First-principles data

Th$_3$AuAsSe (space group #44) / r²SCAN+rVV10 / rigidity modulus: 41 GPa / E-modulus: 109 GPa
rubidium nickel oxide (RbNiO$_2$) (space group #64) / DFT (r2SCAN) / rigidity modulus: 14 GPa / E-modulus: 37 GPa
cesium neodymium cadmium telluride (CsNdCdTe$_3$) (space group #63) / r²SCAN+rVV10 / rigidity modulus: 13 GPa / E-modulus: 32 GPa
scandium niobium vanadium nitride (Sc$_2$Nb$_3$VN$_6$) (space group #193) / DFT-PBEsol / rigidity modulus: 189 GPa / E-modulus: 465 GPa
HfSnSe3 (space group Pnma) / DFT (r2SCAN) / rigidity modulus: 13 GPa / E-modulus: 33 GPa
Ag$_2$SiO$_3$ (space group #36) / r²SCAN+rVV10 / rigidity modulus: 22 GPa / E-modulus: 61 GPa
LiBaSr2Sc2GaAs2O5 (space group Imma) / DFT (r2SCAN) / rigidity modulus: 56 GPa / E-modulus: 137 GPa
yttrium nickel silicide (YNiSi) (space group #187) / DFT-PBEsol / rigidity modulus: 44 GPa / E-modulus: 115 GPa